Simulation summary

| crystal | symmetry | method | result |
|---|---|---|---|
| W2VS3Se3 | Cm | r²SCAN+D3(BJ) | formation enthalpy -0.83 eV per atom |
| CaSiN2 | I-42d | MS0 | conduction-band effective mass 1.29 m_e |